| formula | symmetry | system | theory | remark | result | experimental value |
|---|---|---|---|---|---|---|
| rock salt USb | - | Hf-on-U substitution (Hf_U), 1 out of 16 | LDA | - | density of states within about 0.4 eV of the Fermi energy 3.356 states/eV per atom; spin polarisation near the Fermi level 80.03 %; total magnetization of the cell 37.7 Bohr magnetons; largest local magnetic moment (spin contribution) 2.208 Bohr magnetons | - |
| LaYCu2 | Fm-3m | - | r2SCAN | - | density of states within about 0.4 eV of the Fermi energy 0.762 states/eV per atom | - |
| GaNb4C2P | P-6m2, #187 | Li-on-Ga substitution (Li_Ga), 1 out of 4 | HSE06 | - | density of states within about 0.4 eV of the Fermi energy 0.284 states/eV per atom | - |
| Zr5Ge4 | P63/mcm, #193 | Ti-on-Zr substitution (Ti_Zr) (7-fold site), 1 out of 20 | PBEsol | - | density of states within about 0.4 eV of the Fermi energy 0.531 states/eV per atom | - |
| Al3Ir | P63/mmc, #194 | Cd-on-Ir substitution (Cd_Ir), 25% Cd substitution | PBEsol | doubtful: the cells may differ in a second way, such as a distortion that only some of them made, so their differences needn't come from the stated change | density of states within about 0.4 eV of the Fermi energy 0.286 states/eV per atom | - |
| RuMnCrSb | F-43m, #216 | neutral Mn vacancy defect (v_Mn), 32-atom supercell | r2SCAN | - | density of states within about 0.4 eV of the Fermi energy 0.363 states/eV per atom; spin polarisation near the Fermi level 70.54 %; total magnetization of the cell 57.07 Bohr magnetons; largest local magnetic moment (spin contribution) 4.067 Bohr magnetons | - |
| Al5PtCo4 | P4/mmm, #123 | - | r2SCAN | - | density of states within about 0.4 eV of the Fermi energy 0.368 states/eV per atom | - |
| Zn4Cu3La2Mg | P-4m2, #115 | - | HSE06 | - | density of states within about 0.4 eV of the Fermi energy 0.618 states/eV per atom | - |
| isoferroplatinum (Pt3Fe) | - | - | PBEsol | not the ground state | density of states within about 0.4 eV of the Fermi energy 1.105 states/eV per atom; spin polarisation near the Fermi level -40.59 %; largest local magnetic moment (spin contribution) 3.216 Bohr magnetons | ordered moment 3.3 μB (Cu3Au type, for Fe, 0 K, saturation moment) |
| CuAu3Pd2 | C2/m, #12 | neutral Pd vacancy defect (v_Pd) (site 3 of 3), 36-atom supercell | r2SCAN | - | density of states within about 0.4 eV of the Fermi energy 0.395 states/eV per atom | - |
| PdMnNi3 | Imm2 | - | r2SCAN | - | density of states within about 0.4 eV of the Fermi energy 0.750 states/eV per atom; spin polarisation near the Fermi level -54.84 %; largest local magnetic moment (spin contribution) 3.748 Bohr magnetons | - |
| Ti2Ba3O6 | I4/mmm, #139 | - | PBEsol | doubtful: it relaxed to a cell whose proportions differ from the given one's by over 8% | density of states within about 0.4 eV of the Fermi energy 0.434 states/eV per atom | - |
| NbMnNiAl | F-43m | - | TPSS | - | density of states within about 0.4 eV of the Fermi energy 0.796 states/eV per atom | - |
| Al2Zn3Ag2 | C2/m, #12 | - | LDA | - | density of states within about 0.4 eV of the Fermi energy 0.327 states/eV per atom | - |
| Mo4Ta3Ti | P4/mmm, #123 | Nb-on-Ta substitution (Nb_Ta) (site 2 of 3), 1 out of 12 | r2SCAN+SOC | - | density of states within about 0.4 eV of the Fermi energy 0.983 states/eV per atom | - |
| Ti3N | P6322, #182 | - | OFR2 | doubtful: the average over energy may be far from the value at the Fermi level itself, and can even change the other way | density of states within about 0.4 eV of the Fermi energy 0.697 states/eV per atom | - |
| W2B | I4/mcm, #140 | - | HISS | - | density of states within about 0.4 eV of the Fermi energy 0.375 states/eV per atom | - |
| rock salt CrN | Fm-3m, #225 | Zn-on-Cr substitution (Zn_Cr), 1 out of 16 | HSE03 | not the ground state | density of states within about 0.4 eV of the Fermi energy 0.230 states/eV per atom; spin polarisation near the Fermi level 99.61 %; total magnetization of the cell 44 Bohr magnetons; largest local magnetic moment (spin contribution) 2.674 Bohr magnetons | - |
| Rh2RuYC | Cmmm, #65 | - | r2SCAN | - | density of states within about 0.4 eV of the Fermi energy 0.527 states/eV per atom | - |
| Ti3WO8 | Immm, #71 | - | rMS-RPBEl | - | density of states within about 0.4 eV of the Fermi energy 0.408 states/eV per atom; spin polarisation near the Fermi level 48.01 %; largest local magnetic moment (spin contribution) 0.808 Bohr magnetons | - |
| Co7Ti4Ge6 | Im-3m, #229 | Li-on-Ti substitution (Li_Ti), 1 out of 8 | r2SCAN+SOC | - | density of states within about 0.4 eV of the Fermi energy 0.513 states/eV per atom | - |
| CaYPd5Ge2 | P4/mmm | As substituting for Ge, 1 in 8 | r2SCAN | - | density of states within about 0.4 eV of the Fermi energy 0.436 states/eV per atom | - |
| Al3Rh2Ru | P4/mmm, #123 | neutral Rh on the Ru site (Rh_Ru), 24-atom supercell | HSEsol | - | density of states within about 0.4 eV of the Fermi energy 0.154 states/eV per atom | - |
| 2H-TaS2 | - | P-on-S substitution (P_S), 1 out of 16 | r2SCAN+rVV10 | doubtful: the cells may differ in a second way, such as a distortion that only some of them made, so their differences needn't come from the stated change | density of states within about 0.4 eV of the Fermi energy 0.585 states/eV per atom | - |
| Ba2NiCu | R3m | - | PBEsol | - | density of states within about 0.4 eV of the Fermi energy 0.843 states/eV per atom | - |
| In2NbTa2S6 | C2, #5 | Te-on-S substitution (Te_S), 1 out of 18 | HSE06 | - | density of states within about 0.4 eV of the Fermi energy 0.218 states/eV per atom | - |
| Ta5Si3 | Fmmm, #69 | Co-on-Si substitution (Co_Si) (site 1 of 3), 1 out of 12 | AM05 | - | density of states within about 0.4 eV of the Fermi energy 0.427 states/eV per atom | - |
| MgRu2Ge2 | I4/mmm | Os substituting for Ru, 1 in 10 | HSE06 | - | density of states within about 0.4 eV of the Fermi energy 0.196 states/eV per atom | - |
| SnPd5Se | P4/mmm, #123 | - | mBEEF | - | density of states within about 0.4 eV of the Fermi energy 0.550 states/eV per atom | - |
| Fe3VTa2 | P63/mmc, #194 | neutral Fe vacancy defect (Va_Fe), 36-atom supercell | PBEsol | doubtful | density of states within about 0.4 eV of the Fermi energy 1.257 states/eV per atom; spin polarisation near the Fermi level -4.33 %; total magnetization of the cell 6.529 Bohr magnetons; largest local magnetic moment (spin contribution) 1.206 Bohr magnetons | - |
| YbCo2 | Fd-3m | Al substituting for Co, 1 in 16 | PBEsol+SOC | 4f moments left out | density of states within about 0.4 eV of the Fermi energy 1.145 states/eV per atom; total magnetization of the cell 17.16 Bohr magnetons; largest local magnetic moment (spin contribution) 1.350 Bohr magnetons; maximum on-site orbital magnetic moment (absolute value) 0.108 Bohr magnetons | - |
| 6H-RuBaO3 | P63/mmc, #194 | Cl-on-O substitution (Cl_O) (site 1 of 2), 1 out of 18 | OFR2 | - | density of states within about 0.4 eV of the Fermi energy 0.694 states/eV per atom | - |